Formula	Method	Remark	Thermodynamic threshold (T = 0 K) [eV]
the gas-phase dissociative electron attachment e⁻ + WF5(OtBu) → WF5⁻ + OtBu	r²SCAN-D4//ωB97X-D3(BJ)	not checked against measurements	2.16